Computed values

1. cubic Hg4Ni (Im-3m): PBEsol+DMFT at 600 K with a fixed double counting relative DMFT spectral weight of the magnetic ions at the poorer gap edge (taken as 0 for no gap or a gap set by a wide band) 0.00 %
2. cubic Zn3Ti3C (Fd-3m): DFT-r2SCAN net spin moment 0.1 Bohr magnetons per atom
3. LiYRuH6 (F-43m): AFQMC on cohesion (with the RPA's size correction) auxiliary-field QMC cohesive energy E_coh 3.60 eV atom⁻¹, correlation fraction of the cohesive energy (E_coh^corr/E_coh) 36 %
4. monoclinic Zn3NaKO4 (Cm): DFT-r2SCAN volume per atom 13 Å3/atom
5. Mo2FeB2 (P4/mbm): DFT-r2SCAN density ρ 8.50 g/cm3, formation energy with respect to competing phases -32 meV per atom, cohesive energy per atom 6.11 eV atom⁻¹, Fermi-level density of states 0.38 per eV per atom [lab value: density = 8.441 g/cm³]
6. monoclinic NbFeBa4O8 (P2_1/c): r2SCAN+U (remark: the magnetic order is undecided) net spin moment 0.2 Bohr magnetons per atom
7. hexagonal Sc2O2Se (P6_3/mmc): diffusion Monte Carlo on cohesion (with LDA's fixed nodes, against r2SCAN) DMC correction to E_coh -0.14 eV atom⁻¹
8. KGaTe2 (I-42d), (110) surface: r2SCAN+rVV10 surface energy γ 0.3 J/m²